Relaxed structures from a DFT study of interstitial H in amorphous In-Ga-Zn oxide (In:Ga:Zn = 5:1:3)

They can include metastable forms and reference structures, such as a clean host or a free molecule. Learned potentials proposed many of the starting structures, and made any amorphous part.

A periodic cell (Ga8HIn40O96Zn24, charge -1), relaxed in r2SCAN:
169
Lattice="12.8931 0 0 0 12.8931 0 0 0 12.8931" pbc="T T T"
In 9.889 8.433 0.083
In 5.73 10.246 0.186
O 11.58 1.298 0.435
In 6.366 6.826 0.369
Zn 2.663 5.629 0.475
O 8.893 12.469 0.583
O 1.383 2.548 0.694
Zn 0.235 4.106 0.701
O 4.837 12.069 0.724
O 4.235 6.878 0.8
O 2.007 12.207 0.833
Zn 8.104 1.359 1.041
O 8.257 7.235 1.13
O 0.1 9.171 1.076
O 9.488 2.813 1.165
O 6.965 4.806 1.233
O 5.42 2.319 1.347
In 9.142 4.995 1.289
In 3.321 2.368 1.43
O 0.945 5.787 1.371
O 7.246 10.108 1.592
Zn 0.919 7.638 1.854
O 4.54 9.609 1.872
O 10.567 6.392 1.982
O 9.99 9.375 2.012
In 8.877 11.24 2.241
Ga 4.219 7.826 2.445
In 3.636 11.825 2.373
In 11.12 1.787 2.464
O 12.168 3.729 2.452
Zn 11.836 9.541 2.58
O 7.412 1.126 2.884
O 2.649 3.716 2.886
O 2.474 7.855 2.971
O 3.718 0.916 3.055
O 5.46 6.584 3.124
In 9.111 7.569 3.111
Zn 5.555 1.587 3.181
In 12.095 5.749 3.228
O 9.987 12.863 3.213
O 0.116 1.135 3.278
In 6.621 4.889 3.302
O 8.647 5.271 3.43
O 12.52 7.836 3.447
In 6.233 9.824 3.401
In 0.887 3.087 3.687
O 2.295 11.182 3.894
O 5.259 11.603 4.022
O 5.463 3.387 4.084
O 11.96 10.743 4.144
Ga 8.605 1.41 4.223
O 8.179 10.815 4.224
O 10.208 2.386 4.291
Zn 3.716 4.286 4.275
O 7.352 8.162 4.278
O 4.641 8.7 4.315
Zn 2.816 9.374 4.383
O 0.926 5.312 4.503
In 0.499 12.371 4.457
Zn 2.102 6.795 4.581
O 10.11 8.217 4.938
Ga 5.521 7.156 5.02
In 9.427 4.194 5.059
O 11.218 5.253 5.11
In 10.212 11.875 5.086
O 3.812 6.072 5.266
In 12.24 8.719 5.324
Zn 6.731 12.101 5.329
O 7.835 2.833 5.409
In 3.671 12.129 5.418
O 6.62 5.594 5.499
O 1.514 8.446 5.526
O 8.415 0.209 5.641
O 0.696 2.952 5.793
In 8.338 9.258 5.813
O 1.911 0.223 5.876
O 11.867 0.016 6.007
O 3.656 3.481 6.137
In 5.952 3.622 6.176
O 5.234 0.289 6.263
Zn 10.219 6.771 6.331
Zn 2.337 2.052 6.504
In 0.112 5.197 6.469
O 3.625 10.284 6.539
In 11.97 2.046 6.688
O 9.579 10.75 6.75
O 5.774 7.903 6.763
O 6.751 10.586 6.75
Ga 3.52 5.204 6.913
O 9.165 5.209 6.887
O 12.598 10.104 6.872
O 12.066 7.127 6.958
Zn 8.16 1.596 7.059
In 1.727 9.522 7.279
Ga 5.219 9.596 7.259
O 8.783 7.917 7.398
O 10.036 2.2 7.478
In 7.269 6.342 7.463
O 1.923 5.703 7.57
Zn 12.734 12.082 7.646
O 5.174 5.105 7.72
O 6.38 2.363 7.786
Ga 5.007 1.09 7.892
Zn 10.942 10.158 7.938
Zn 8.067 11.544 7.945
O 12.108 3.999 7.957
O 3.241 1.534 8.191
O 0.105 1.221 8.391
In 9.921 4.08 8.534
O 1.459 11.292 8.545
O 8.367 0.408 8.663
Zn 11.672 7.246 8.848
O 2.173 8.383 8.931
O 7.692 4.764 9.048
O 4.873 9.795 9.117
O 11.344 11.78 9.084
In 10.377 0.746 9.24
In 1.958 0.314 9.258
O 5.667 0.349 9.419
O 7.011 7.289 9.389
O 10.855 8.922 9.378
In 8.729 8.64 9.454
O 8.166 10.588 9.612
O 10.362 5.814 9.707
In 2.124 6.302 9.659
In 0.132 3.134 9.773
In 5.554 5.063 9.757
In 7.016 1.83 9.995
O 10.93 2.675 10.041
O 1.954 4.177 10.013
Zn 5.413 8.141 10.02
Zn 5.38 11.465 9.986
H 8.498 2.77 10.132
O 0.017 6.511 10.143
O 4.164 6.59 10.149
In 2.485 10.043 10.092
O 3.308 11.965 10.378
O 5.229 3.166 10.571
Zn 11.62 10.501 10.64
In 8.366 5.876 10.713
O 1.319 1.585 10.831
O 0.438 9.517 11.036
In 3.125 2.907 11.146
O 9.786 0.483 11.227
Ga 11.336 5.618 11.338
O 8.769 7.806 11.365
In 8.491 11.651 11.412
Ga 0.282 7.75 11.568
O 6.436 11.584 11.616
O 6.513 5.446 11.651
O 12.24 4.065 11.844
O 1.97 7.049 11.89
O 5.638 8.451 11.998
O 10.174 10.418 12.029
In 10.384 2.64 12.085
O 9.659 4.819 12.104
O 3.032 9.896 12.139
O 12.63 11.962 12.082
O 7.098 1.803 12.228
Zn 3.646 8.017 12.186
Zn 3.395 12.289 12.248
O 3.736 1.321 12.346
O 11.547 7.231 12.274
In 5.885 3.643 12.69
Zn 10.804 12.416 12.701
In 0.693 0.828 12.774
O 3.714 4.118 12.821
Zn 5.618 0.754 12.878
In 1.077 10.525 12.87

A periodic cell (Ga8HIn40O96Zn24, charge -1), relaxed in HSE06:
169
Lattice="12.8931 0 0 0 12.8931 0 0 0 12.8931" pbc="T T T"
Zn 5.567 0.795 0.026
In 1.025 10.552 0.015
In 9.879 8.433 0.067
In 5.773 10.245 0.203
In 6.369 6.833 0.324
O 11.586 1.329 0.436
Zn 2.685 5.66 0.434
O 8.901 12.45 0.591
O 1.387 2.564 0.666
Zn 0.24 4.122 0.717
O 4.843 12.053 0.709
O 4.259 6.889 0.814
O 1.992 12.221 0.837
Zn 8.129 1.356 1.012
O 9.492 2.833 1.134
O 8.248 7.243 1.109
O 0.12 9.177 1.12
O 6.952 4.83 1.225
O 5.389 2.366 1.343
In 9.123 5.003 1.283
O 0.974 5.802 1.328
In 3.299 2.386 1.438
O 7.259 10.112 1.609
Zn 0.917 7.625 1.889
O 4.569 9.584 1.86
O 10.547 6.374 2.007
O 9.99 9.366 2
In 8.887 11.234 2.25
In 3.648 11.844 2.365
In 11.122 1.797 2.461
O 12.175 3.744 2.469
Ga 4.233 7.819 2.467
Zn 11.827 9.525 2.606
O 7.412 1.144 2.858
O 2.626 3.685 2.925
O 3.734 0.923 3.012
O 2.488 7.847 2.986
In 9.105 7.577 3.094
Zn 5.559 1.622 3.164
O 5.43 6.561 3.168
O 10.004 12.85 3.206
O 0.102 1.147 3.29
In 6.616 4.906 3.294
In 12.059 5.745 3.268
O 8.63 5.263 3.424
In 6.237 9.818 3.404
O 12.518 7.817 3.475
In 0.863 3.094 3.714
O 2.312 11.189 3.871
O 5.25 11.59 4.007
O 5.476 3.408 4.089
Ga 8.587 1.42 4.206
O 10.163 2.41 4.232
O 8.169 10.819 4.214
O 11.979 10.753 4.157
Zn 3.717 4.279 4.286
O 7.377 8.171 4.252
O 4.653 8.699 4.317
Zn 2.816 9.376 4.365
In 0.512 12.379 4.445
O 0.9 5.321 4.523
Zn 2.089 6.801 4.602
O 10.125 8.21 4.925
Ga 5.489 7.136 5.043
In 9.405 4.195 5.054
O 11.204 5.222 5.129
In 10.234 11.906 5.083
O 3.791 6.064 5.29
In 12.25 8.72 5.342
Zn 6.744 12.08 5.321
O 7.832 2.833 5.414
In 3.684 12.1 5.417
O 6.624 5.596 5.511
O 1.519 8.466 5.536
O 8.427 0.217 5.616
O 1.937 0.214 5.833
O 0.687 2.949 5.805
In 8.363 9.257 5.785
O 11.887 0.029 6.01
O 3.659 3.471 6.139
In 5.958 3.628 6.178
O 5.243 0.245 6.266
Zn 10.217 6.765 6.322
Zn 2.342 2.034 6.499
In 0.11 5.19 6.486
O 3.635 10.278 6.544
In 11.995 2.038 6.733
O 6.77 10.56 6.731
O 9.598 10.751 6.709
O 5.767 7.889 6.762
Ga 3.519 5.181 6.926
O 9.167 5.198 6.89
O 12.614 10.093 6.887
Zn 8.166 1.597 7.049
O 12.066 7.11 6.956
In 1.747 9.532 7.286
Ga 5.236 9.588 7.256
O 8.777 7.918 7.375
O 10.057 2.199 7.492
In 7.275 6.347 7.459
O 1.924 5.68 7.589
O 5.182 5.076 7.707
Zn 12.74 12.092 7.658
O 6.371 2.354 7.771
Ga 5.024 1.067 7.88
Zn 10.943 10.179 7.929
Zn 8.084 11.525 7.926
O 12.12 3.99 7.974
O 3.26 1.498 8.171
O 0.172 1.236 8.384
In 9.943 4.081 8.524
O 1.462 11.305 8.549
O 8.354 0.401 8.632
Zn 11.686 7.252 8.851
O 2.157 8.408 8.95
O 7.698 4.77 9.047
O 4.914 9.776 9.1
O 11.338 11.807 9.079
In 1.99 0.316 9.263
In 10.323 0.743 9.259
O 5.667 0.335 9.418
O 7.027 7.295 9.377
In 8.728 8.632 9.436
O 10.848 8.922 9.353
O 8.246 10.587 9.591
In 5.569 5.026 9.735
O 10.374 5.798 9.705
In 2.132 6.301 9.665
In 0.139 3.111 9.777
In 6.991 1.811 10.009
O 1.934 4.172 10.046
Zn 5.392 8.107 10.008
Zn 5.36 11.448 9.99
O 10.94 2.649 10.055
H 8.477 2.74 10.108
O 4.176 6.537 10.066
In 2.402 10.055 10.124
O 0.028 6.527 10.156
O 3.301 11.942 10.378
O 5.215 3.159 10.578
Zn 11.581 10.492 10.629
In 8.369 5.874 10.698
O 1.326 1.571 10.831
O 0.403 9.533 11.066
O 9.745 0.463 11.226
In 3.112 2.914 11.172
Ga 11.333 5.636 11.342
O 8.786 7.793 11.342
In 8.498 11.621 11.41
O 6.517 5.442 11.633
Ga 0.292 7.757 11.576
O 6.462 11.505 11.594
O 12.223 4.081 11.853
O 2.002 7.097 11.864
O 5.61 8.46 11.996
O 10.161 10.399 12.029
In 10.424 2.689 12.095
O 9.653 4.845 12.105
O 12.611 11.985 12.116
O 7.061 1.8 12.237
O 2.96 9.944 12.159
O 11.551 7.244 12.279
Zn 3.627 8.114 12.29
Zn 3.383 12.27 12.254
O 3.703 1.318 12.357
In 5.88 3.659 12.685
Zn 10.788 12.451 12.702
In 0.695 0.84 12.776
O 3.718 4.126 12.814
